DFT results

Calculations on oxygen vacancy (V_O) in a-In2O3 (averaged over samples) with r2SCAN + transition-state theory (remark: a learned potential made the glass; not checked against measurements) yield a log10(D [cm²/s]) (q = +2, T = 100 °C) of -16.1, a log10(D [cm²/s]) (q = +2, T = 200 °C) of -13.0, a log10(D [cm²/s]) (q = +2, T = 300 °C) of -11.0 and a log10(D [cm²/s]) (q = +2, T = 400 °C) of -9.6. With HISS + transition-state theory with r2SCAN prefactors, we obtain for an O vacancy in amorphous Ga-Zn oxide (Ga:Zn = 1:5) (150-atom sample no. 3) (remark: a learned potential made the glass; not checked against measurements) a log10(D [cm²/s]) (q = +2, T = 100 °C) of -24.7, a log10(D [cm²/s]) (q = +2, T = 200 °C) of -19.8, a log10(D [cm²/s]) (q = +2, T = 300 °C) of -16.7 and a log10(D [cm²/s]) (q = +2, T = 400 °C) of -14.5. Calculations on H interstitial in amorphous In-Ga-Zn-O (In:Ga:Zn = 1:2:1) (S5 (171-atom structural model)) with HISS + transition-state theory with r2SCAN prefactors (remark: a learned potential made the glass; the activation energy is too high, to judge by measurements) yield a log D (base 10, D in cm²/s) at 100 °C with E_F pinned at the CBM and trapping in the -1 charge state of -24.7, a log D (base 10, D in cm²/s) at 200 °C with E_F pinned at the CBM and trapping in the -1 charge state of -19.6, a log D (base 10, D in cm²/s) at 300 °C with E_F pinned at the CBM and trapping in the -1 charge state of -16.3 and a log D (base 10, D in cm²/s) at 400 °C with E_F pinned at the CBM and trapping in the -1 charge state of -14.0. Calculations on interstitial H in amorphous InGaZnO4 of low density (5.53 g/cm³) (168-atom sample no. 8) with HSE06 (relaxed in HSE06) + transition-state theory with r2SCAN prefactors (remark: a learned potential made the glass; the activation energy is too high, to judge by measurements) yield a log D (base 10, D in cm²/s) at 100 °C with E_F pinned at the CBM and trapping in the -1 charge state of -19.9, a log D (base 10, D in cm²/s) at 200 °C with E_F pinned at the CBM and trapping in the -1 charge state of -15.9, a log D (base 10, D in cm²/s) at 300 °C with E_F pinned at the CBM and trapping in the -1 charge state of -13.2 and a log D (base 10, D in cm²/s) at 400 °C with E_F pinned at the CBM and trapping in the -1 charge state of -11.4. With HSE06 + transition-state theory with r2SCAN prefactors, we obtain for H interstitial in amorphous In-Ga-Zn-O (In:Ga:Zn = 2:3:1) (S6 (174-atom structural model)) (remark: a learned potential made the glass; the activation energy is too high, to judge by measurements) a log10(D [cm²/s]) (q = +1, T = 100 °C) of -20.1, a log10(D [cm²/s]) (q = +1, T = 200 °C) of -16.4, a log10(D [cm²/s]) (q = +1, T = 300 °C) of -14.0 and a log10(D [cm²/s]) (q = +1, T = 400 °C) of -12.2. Calculations on oxygen vacancy (V_O) in a-Ga2O3 (S3 (180-atom structural model)) with HSE06 + transition-state theory with r2SCAN prefactors (remark: a learned potential made the glass; not checked against measurements) yield a log10(D [cm²/s]) (q = +2, T = 100 °C) of -23.4, a log10(D [cm²/s]) (q = +2, T = 200 °C) of -18.9, a log10(D [cm²/s]) (q = +2, T = 300 °C) of -16.0 and a log10(D [cm²/s]) (q = +2, T = 400 °C) of -13.9. With HISS + transition-state theory with r2SCAN prefactors, we obtain for an O vacancy in amorphous Ga-Zn oxide (Ga:Zn = 2:1) (mean over samples) (remark: a learned potential made the glass; not checked against measurements) a log10(D [cm²/s]) (q = +2, T = 100 °C) of -26.0, a log10(D [cm²/s]) (q = +2, T = 200 °C) of -20.8, a log10(D [cm²/s]) (q = +2, T = 300 °C) of -17.4 and a log10(D [cm²/s]) (q = +2, T = 400 °C) of -15.0. With HISS + transition-state theory with r2SCAN prefactors, we obtain for O vacancy in amorphous In–Ga–Zn–O with a cation ratio In:Ga:Zn of 2:1:1 (S1 (171-atom structural model)) (remark: a learned potential made the glass; not checked against measurements; corrected for the glass's own relaxation) a log10(D [cm²/s]) (q = +2, T = 100 °C) of -23.6, a log10(D [cm²/s]) (q = +2, T = 200 °C) of -18.7, a log10(D [cm²/s]) (q = +2, T = 300 °C) of -15.4 and a log10(D [cm²/s]) (q = +2, T = 400 °C) of -13.1.